First-principles data

Within transition-state theory on rev-vdW-DF2, a single Ge adatom on Si(100)-(2×1):H (1 H per Si dimer atom) (remark: the same calculation in r2SCAN+rVV10 missed its lab check on barriers; the prefactor is assumed, and may be tenfold off) is found to have a single-path hopping rate in the second most favorable direction at 25 °C of 8.3e-09 s⁻¹, a single-path hopping rate in the second most favorable direction at 100 °C of 0.00016 s⁻¹, a single-path hopping rate in the second most favorable direction at 250 °C of 14 s⁻¹ and a single-path hopping rate in the second most favorable direction at 400 °C of 8000 s⁻¹.
C/Rh(110) (single adatom) was studied in transition-state theory on RPBE with PBEsol's prefactor (remark: the same calculation in r2SCAN+rVV10 missed its lab check on barriers), where its single-path hopping rate in the second most favorable direction at 25 °C equals 0.036 s⁻¹, its single-path hopping rate in the second most favorable direction at 100 °C equals 28 s⁻¹, its single-path hopping rate in the second most favorable direction at 250 °C equals 57000 s⁻¹ and its single-path hopping rate in the second most favorable direction at 400 °C equals 3.9e+06 s⁻¹.
S/W(211) (single adatom) was studied in transition-state theory on PBEsol (remark: the same calculation in r2SCAN+rVV10 missed its lab check on barriers), where its single-path hopping rate in the second most favorable direction at 25 °C equals 4.2e+06 s⁻¹, its single-path hopping rate in the second most favorable direction at 100 °C equals 7.8e+07 s⁻¹, its single-path hopping rate in the second most favorable direction at 250 °C equals 2.2e+09 s⁻¹ and its single-path hopping rate in the second most favorable direction at 400 °C equals 1.4e+10 s⁻¹.
Within transition-state theory on r2SCAN+rVV10, a single phosphorus adatom on the bare NiSi(010) surface indexed in the Pnma setting with b as the smallest lattice parameter (remark: this method missed its lab check on barriers; probably depends on the cell's size; the thin slab distorts; the surface is metastable, as it has a lower form) is found to have a single-path hopping rate in the second most favorable direction at 25 °C of 3.1e-11 s⁻¹, a single-path hopping rate in the second most favorable direction at 100 °C of 1.5e-06 s⁻¹, a single-path hopping rate in the second most favorable direction at 250 °C of 0.36 s⁻¹ and a single-path hopping rate in the second most favorable direction at 400 °C of 330 s⁻¹.